Al4Sb3As in P-43m, cubic; MACE-MPA-0+D3(BJ) (machine-learned potential); volume per atom 27 A^3/atom